Computed values

Formula  Space group  Case  Theory  Remark  Result  experimental value
CsTlSnF6  P3m1  -  GGA-PBE  -  calculated band gap E_g 4.96 eV  -
HfTaSi2  R-3m  (11-20) surface, 7.3 Å film  GGA-PBEsol  -  mean distance to the closest neighbouring atom 2.522 Å; slab thickness between the outermost nuclei 6.062 Å; min. internuclear distance 2.428 Å  -
AlGaNP  Pmn21  -  GGA-PBEsol  -  highest Γ-point phonon frequency of the simulation cell 649.7 1/cm; Ga2NP–Al2NP mixing energy (Pmn21 endmembers as reference) 70.30 meV per atom  -
monoclinic Hg2Zn3TeS2Se2  Pm  -  GGA-PBE  -  E_f -0.42 eV per atom  -
trigonal InAl2Sb2As  P3m1  -  GGA-PBEsol  -  a-axis length 4.347 Å; c 10.59 Å  -
rock-salt caesium iodide  -  -  PBE+D4  -  longitudinal sound velocity v_l (polycrystalline) 2.013 km/s; polycrystalline shear wave velocity 1.056 km/s; Debye temperature (elastic) 91.01 K  CsI (CsCl structure, Pm-3m): longitudinal speed of sound 2.212 km/s (polycrystal, derived from elastic constants and density, VRH average), transverse speed of sound 1.267 km/s (polycrystal, derived from elastic constants and density, VRH average); CsI (Pm-3m): Debye temperature 100 K
NiCO3  R-3c  Zn substituting for Ni, 1 in 8  r2SCAN meta-GGA  -  a-axis length 4.605 Å; c 14.66 Å; average distance from the impurity site to the 6 nearest atoms 2.096 Å; relative variation of the volume per atom 0.709 %  -
orthorhombic TiNiSi2 (titanium nickel silicide)  Pmmn  -  GGA-PBEsol  -  E_f -0.58 eV per atom  -
Cd2TiSnO6  R3  -  GGA-PBEsol  -  effective mass of electrons 0.32 mₑ  -
orthorhombic ZrRuSi2 (zirconium ruthenium silicide)  Pmc2_1  (010)-oriented surface, 21.2 Å film  r2SCAN meta-GGA  -  electronic density of states near the Fermi level (within about 0.2 eV) 0.532 states/eV per atom  -
orthorhombic BiSbS2I2  Pmc2_1  ultrathin sheet, 1 layer  HSE06@PBE  -  calculated smallest direct gap 2.568 eV  -
monoclinic hafnium zirconate (HfZrO4)  Pc  neutral zirconium-site vacancy, 24-atom cell, from the pure elements  GGA-PBE  doubtful  formation enthalpy 15.49 eV  -
tetragonal palladium(II) sulfide (PdS)  P4_2/mmc  -  PET-OMat-S (machine-learned potential)  -  Hill shear modulus 20.36 GPa; aggregate Young's modulus Y (VRH) 57.02 GPa; C11 127.3 GPa; C12 45.75 GPa; C13 103.9 GPa; C33 205.5 GPa  -
cubic niobium(IV) carbide  -  (110)-oriented surface, 7.9 Å film  GGA-PBE  -  E_vac − E_F 3.75 eV  NbC (Fm-3m): work function 3.8 eV
RuPdSi4  R-3m  neutral H interstitial, 24-atom cell, from the pure elements  PET-OMAD-S (machine-learned potential)  doubtful: it relaxed to a cell whose proportions differ from the given one's by over 8%  formation enthalpy 0.49 eV  -
cubic intermetallic Au3Zn  Pm-3m  (111)-oriented surface, 7.0 Å film  GGA-PBE  doubtful: it includes the strain energy of another functional's geometry  E_surf 0.59 J/m2  -
monoclinic Li2ZnSi2O6  P2  -  MACE-MPA-0 (machine-learned potential)  -  Debye temperature (elastic) 538.4 K  -
orthorhombic SiGe  Imm2  (110)-oriented surface, 6.9 Å film, hydrogen-capped  GGA-PBE  -  VBM depth below vacuum 4.67 eV  -
CdGeN2  R3m  (11-20) surface, 5.0 Å film  DFT-LDA  doubtful: it includes the strain energy of another functional's geometry  E_surf 1.13 J/m2  -
rhombohedral aluminium telluride (Al2Te3)  R3  neutral tellurium-site vacancy (site 3 of 4), 30-atom cell, Al-rich  r2SCAN+D3(BJ)  -  formation enthalpy 2.82 eV  -
orthorhombic CoMnAs2 (cobalt manganese arsenide)  Pmn2_1  (100)-oriented surface, 5.2 Å film  SevenNet-0 (machine-learned potential)  -  E_surf 1.21 J/m2  -
tetragonal VTaO4 (vanadium tantalum oxide)  I-4m2  (100)-oriented surface, 3.9 Å film  GGA-PBEsol  -  electron affinity 4.59 eV  -
tetragonal IrPtO4 (iridium platinum oxide)  P-42_1m  nitrogen on the oxygen site (next to 1 Ir and 2 Pt), 1 in 16  SevenNet-0 (machine-learned potential)  -  ΔE_sub 2.73 eV  -
rhombohedral NiClBr  R3m  ultrathin sheet, 1 layer  r2SCAN meta-GGA  -  magnetic moment per atom 0.67 μ_B/atom  -